r²SCAN+rVV10 run on H2O2/amorphous SiO2 adsorption system, dried surface with strained, exposed silicon and 1.4 free OH per nm², undissociated, 0.69 molecules/nm² (remark: one small patch, and a learned potential made the glass; the surface is metastable, as it has a lower form) finished: net Bader charge of the adsorbate = -0.06 e, adsorption-induced vacuum level shift = -0.09 eV
r²SCAN+rVV10 run on AlEt3 adsorbed on bare TiN(111), ending in Ti, undissociated, 1.08 molecules/nm² (remark: the program warned about an electronic state; the slab's magnetism is unchecked; the slab's magnetism is probably much exaggerated; at best metastable, as a reacted form is lower in r2SCAN+rVV10) finished: net Bader charge of the adsorbate = -2.09 e, change in work function on adsorption (ΔΦ) = -0.66 eV, absolute value of the Hirshfeld magnetic moment on the adsorbate = 0.17 μ_B
r²SCAN+rVV10 run on W(CO)6 adsorbate on a fluorinated m-ZrO2(-111) slab, 18.0 F atoms/nm², undissociated, 0.75 molecules/nm² (remark: the surface is metastable, as it has a lower form; a bond of the surface opens) finished: net Bader charge of the adsorbate = 0.05 e, adsorption-induced vacuum level shift = -0.50 eV
rev-vdW-DF2 run on Ir(cyclo[CCH2CH2CHCHCH2CH2CH])(MeCp) adsorbed on Ir(211) (remark: some starts fell apart, so it may be short-lived) finished: net Bader charge of the adsorbate = -0.23 e, adsorption-induced work function change at a coverage of one adsorbate per 1.82 nm² = -1.25 eV, maximum harmonic vibrational wavenumber of the adsorbate = 3113 1/cm
rev-vdW-DF2 run on flake-C10 adsorbed on Rh(211), flake-C10: two fused rings of six bare carbon atoms finished: net Bader charge of the adsorbate = -1.30 e, adsorption-induced work function change at a coverage of one adsorbate per 1.78 nm² = 0.10 eV, maximum harmonic vibrational wavenumber of the adsorbate = 1330 1/cm
r²SCAN+rVV10 run on acetylacetone (enol) adsorbed on Si(100)-(2×1), with one NH2 and one H on each dimer, and every NH2 on the same side of the row, undissociated, 0.85 molecules/nm² (remark: at best metastable, as a reacted form is lower in r2SCAN+rVV10) finished: net Bader charge of the adsorbate = -0.01 e, adsorption-induced vacuum level shift = -0.26 eV
rev-vdW-DF2 run on HCl* on Si-terminated tetragonal MoSi2(112) with N* preadsorbed at 9.7 nm⁻², surface cell area 1.24 nm² (remark: the surface itself rearranges; an adsorbed state may be short-lived; only a state on top of the layer, and a chemisorbed one may have been missed; the layer has a lower arrangement that the search missed; may include a further rebuilding of the surface) finished: net Bader charge of the adsorbate = -0.08 e, ΔΦ_ads = 0.43 eV, maximum harmonic vibrational wavenumber of the adsorbate = 1932 1/cm
rev-vdW-DF2 run on Mo((CH3)3CN)2(N(CH3)2) adsorbed on Mo(110) finished: net Bader charge of the adsorbate = -1.45 e, adsorption-induced work function change at a coverage of one adsorbate per 1.75 nm² = -1.22 eV, maximum harmonic vibrational wavenumber of the adsorbate = 3031 1/cm